First-principles data

1. SiH3CH3 adsorbed on Si-terminated tetragonal WSi2(112) precovered with 12.9 O per nm², 1.24 nm² cell: r2SCAN+rVV10//rev-vdW-DF2 (remark: the same calculation in rev-vdW-DF2 missed its lab check on clean surfaces; the surface itself rearranges; may include a further rebuilding of the surface; it binds differently on the clean surface) ΔE_ads relative to the clean surface (positive = weaker adsorption) -0.32 eV
2. H2O adsorbed on Mo(110) precovered with 1.1 PhMe per nm², supercell area of 1.75 nm²: optB88-vdW//rev-vdW-DF2 (remark: the same calculation in rev-vdW-DF2 missed its lab check on clean surfaces; the clean surface's cell may differ in width) ΔE_ads relative to the clean surface (positive = weaker adsorption) 0.04 eV
3. Ir(C2H4)2Cp adsorbed on Ir(111) precovered with 5.6 NH per nm², 1.61 nm² cell: r2SCAN+rVV10//rev-vdW-DF2 (remark: the same calculation in rev-vdW-DF2 missed its lab check on clean surfaces; the search may have missed a lower arrangement of the layer; it binds differently on the clean surface) ΔE_ads relative to the clean surface (positive = weaker adsorption) 0.28 eV
4. HCO* on Ru(0001) with C5H5 preadsorbed at 1.3 nm⁻², supercell area of 1.59 nm²: optB88-vdW//rev-vdW-DF2 (remark: the same calculation in rev-vdW-DF2 missed its lab check on clean surfaces; an adsorbed state may be short-lived; the clean surface's cell may differ in width) ΔE_ads relative to the clean surface (positive = weaker adsorption) -0.06 eV
5. SiCl4 on Si-terminated tetragonal MoSi2(112) with 19.4 preadsorbed Mo atoms per nm², supercell area of 1.24 nm²: optB88-vdW//rev-vdW-DF2 (remark: the same calculation in rev-vdW-DF2 missed its lab check on clean surfaces; an adsorbed state may be short-lived; it may split as it lands; it binds differently on the clean surface) ΔE_ads relative to the clean surface (positive = weaker adsorption) -0.57 eV
6. SiH3SiHSiH3 adsorbed on Si-terminated MnP-type RhSi(011) (axes b < a < c) precovered with 4.4 PF3 per nm², supercell area of 1.58 nm²: optB88-vdW//rev-vdW-DF2 (remark: the same calculation in rev-vdW-DF2 missed its lab check on clean surfaces; an adsorbed state may be short-lived; an adsorbate has partly split) ΔE_ads relative to the clean surface (positive = weaker adsorption) 1.64 eV
7. Si2Cl6 adsorbed on Co/Si-terminated CoSi(100) precovered with 6.8 Cl per nm², 1.17 nm² cell: optB88-vdW//rev-vdW-DF2 (remark: the same calculation in rev-vdW-DF2 missed its lab check on clean surfaces; an adsorbed state may be short-lived; it binds differently on the clean surface) ΔE_ads relative to the clean surface (positive = weaker adsorption) 1.10 eV
8. SiH3Cl adsorbed on Si-terminated NbSi2(10-12) precovered with 6.5 Br per nm², 1.53 nm² cell: rev-vdW-DF2 (remark: this method missed its lab check on clean surfaces; the surface itself rearranges; an adsorbed state may be short-lived; it binds differently on the clean surface) ΔE_ads relative to the clean surface (positive = weaker adsorption) 0.71 eV
9. AlI3 adsorbed on Al-terminated θ-CuAl2(001) precovered with 2.2 acac per nm², 1.83 nm² cell, acac: acetylacetonate: optB88-vdW//rev-vdW-DF2 (remark: the same calculation in rev-vdW-DF2 missed its lab check on clean surfaces; the layer rearranges into a higher form than its reference, and a lower one may exist; an adsorbed state may be short-lived; the layer has a lower arrangement that the search missed; the clean surface's cell may differ in width) ΔE_ads relative to the clean surface (positive = weaker adsorption) 0.73 eV
10. SiH2CH3 on Cp-covered NiSi(111) (mixed Ni/Si termination, initially 1.9 Cp ligands per nm²), supercell area of 1.54 nm²: RPBE//rev-vdW-DF2 (remark: the same calculation in rev-vdW-DF2 missed its lab check on clean surfaces; the clean surface's cell may differ in width) ΔE_ads relative to the clean surface (positive = weaker adsorption) 0.02 eV
11. adsorbed SiH2I2 on Si-terminated Mo3Si(110) carrying 8.9 pre-adsorbed Cl per nm², supercell area of 1.35 nm²: rev-vdW-DF2 (remark: this method missed its lab check on clean surfaces; it may split as it lands; an adsorbed state may be short-lived; it binds differently on the clean surface) ΔE_ads relative to the clean surface (positive = weaker adsorption) 1.47 eV
12. OH* on Rh(111) with C5H5 preadsorbed at 1.3 nm⁻², supercell area of 1.57 nm²: optB88-vdW//rev-vdW-DF2 (remark: the same calculation in rev-vdW-DF2 missed its lab check on clean surfaces; the clean surface's cell may differ in width) ΔE_ads relative to the clean surface (positive = weaker adsorption) -0.03 eV
13. TiBr4 adsorbed on Al-terminated γ-TiAl(110) precovered with 3.7 CH3CH(CH2)CH3 per nm², 1.37 nm² cell: r2SCAN+rVV10//rev-vdW-DF2 (remark: the same calculation in rev-vdW-DF2 missed its lab check on clean surfaces; the surface itself rearranges; the energy of spin polarization is rev-vdW-DF2's; the program warned about an electronic state; an adsorbed state may be short-lived; may include a further rebuilding of the surface; the slab's lower magnetic state isn't used; it binds differently on the clean surface) ΔE_ads relative to the clean surface (positive = weaker adsorption) 2.13 eV
14. SiH2I2 adsorbed on Ru/Si-terminated CsCl-type RuSi(110) precovered with 16.5 Ru per nm², supercell area of 0.97 nm²: optB88-vdW//rev-vdW-DF2 (remark: the same calculation in rev-vdW-DF2 missed its lab check on clean surfaces; the program warned about an electronic state; an adsorbed state may be short-lived; it may split as it lands; it binds differently on the clean surface) ΔE_ads relative to the clean surface (positive = weaker adsorption) 0.17 eV
15. Al(CH3CH(CH2)CH3)3 adsorbed on Al/Ni-terminated NiAl(110) precovered with 6.1 Cl per nm², supercell area of 1.64 nm²: rev-vdW-DF2 (remark: this method missed its lab check on clean surfaces; the layer rearranges into a higher form than its reference, and a lower one may exist; an adsorbed state may be short-lived; it may split as it lands; the search may have missed a lower arrangement of the layer; it binds differently on the clean surface) ΔE_ads relative to the clean surface (positive = weaker adsorption) 0.25 eV
16. SiH4 adsorbed on Si-terminated NiSi2(111) precovered with 15.6 Ni per nm², 1.15 nm² cell: rev-vdW-DF2 (remark: this method missed its lab check on clean surfaces; it binds differently on the clean surface) ΔE_ads relative to the clean surface (positive = weaker adsorption) -1.38 eV
17. adsorbed SiH3SiHSiH3 on the Si-terminated CoSi2(111) slab with a preadsorbed iPr-dad coverage of 0.7 nm⁻², 1.49 nm² cell, iPr-dad: 1,4-diisopropyl-1,4-diazabutadiene: rev-vdW-DF2 (remark: this method missed its lab check on clean surfaces; a pose with a barely broken bond is lower; an adsorbed state may be short-lived; a bond is so stretched that an adsorbate may be little more than its pieces; the clean surface was searched harder than the layer; the clean surface's cell may differ in width) ΔE_ads relative to the clean surface (positive = weaker adsorption) 0.26 eV
18. CH3 on Si-terminated C54 TiSi2(111) with preadsorbed C6H6 (1.7 nm⁻²), supercell area of 1.82 nm²: r2SCAN+rVV10//rev-vdW-DF2 (remark: the same calculation in rev-vdW-DF2 missed its lab check on clean surfaces; the clean surface's cell may differ in width) ΔE_ads relative to the clean surface (positive = weaker adsorption) 0.04 eV
19. Al(C2H5)3 adsorbed on Al-terminated RuAl(100) precovered with 11.2 F per nm², 1.07 nm² cell: optB88-vdW//rev-vdW-DF2 (remark: the same calculation in rev-vdW-DF2 missed its lab check on clean surfaces; the layer rearranges into a higher form than its reference, and a lower one may exist; it may split as it lands; it binds differently on the clean surface) ΔE_ads relative to the clean surface (positive = weaker adsorption) 0.04 eV
20. SiH2I2 on N(CH3)2-covered, Si-terminated TaSi2(10-12) (N(CH3)2 coverage 3.9 nm⁻²), supercell area of 1.53 nm²: optB88-vdW//rev-vdW-DF2 (remark: the same calculation in rev-vdW-DF2 missed its lab check on clean surfaces; an adsorbed state may be short-lived; it may split as it lands; it binds differently on the clean surface) ΔE_ads relative to the clean surface (positive = weaker adsorption) 0.61 eV
21. Pt(CH3)3Cp adsorbed on Si-terminated PtSi(011) (axes b < a < c) precovered with 5.7 I per nm², supercell area of 1.58 nm²: optB88-vdW//rev-vdW-DF2 (remark: the same calculation in rev-vdW-DF2 missed its lab check on clean surfaces; it binds differently on the clean surface) ΔE_ads relative to the clean surface (positive = weaker adsorption) 0.32 eV